monoclinic MgCdHg2S4 (Pm) by PBEsol+D3(BJ) -> formation enthalpy -0.80 eV atom⁻¹
monoclinic Ag2HfBr2Cl4 (C2/m) by r2SCAN+D3(BJ) -> V/N 26.6 Å³ per atom
triclinic Ag4S3O3 (P1), pressurized to 2.5 GPa by r²SCAN -> V/N 16.0 Å³ per atom
tetragonal SrPtGe3 (I4mm), pressurized to 5 GPa by r²SCAN (remark: without LO-TO splitting) -> highest Γ-point phonon frequency 249 cm^-1